Calculated properties

1. Pt2CuGa (P4/mmm), neutral Ga vacancy, 32-atom cell, from the pure elements: HSE06 (remark: doubtful: it includes the strain energy of another functional's geometry) ΔEf 2.92 eV
2. tetragonal CuRh3Mg4 (#139), (100) face, 10.9 Å thick layer: r2SCAN electronic density of states near the Fermi level (within about 0.2 eV) 0.337 states/eV per atom
3. tetragonal PtCoFe2 (#119), (100) face, 5.4 Å thick layer: BEEF-vdW magnetic moment 1.98 μ_B/atom
4. Hf2NbGa (P4/mmm): PET-MAD-S 1.6 (machine-learned potential) frequency of the lowest Γ-point optical mode (negative values denote imaginary frequencies) 87.93 cm^-1